Compound; System; Functional; Remark; Activation energy for migration along [01-1] [eV]
the Ru vacancy on Ru/Si-terminated CsCl-type RuSi(211); ideal cut; r²SCAN; "this method missed its lab check on pure metals' adatoms; may include the magnetism of the slab's underside; uses lower magnetic states in which it wasn't relaxed; this ideal face wouldn't be stable in equilibrium"; 2.07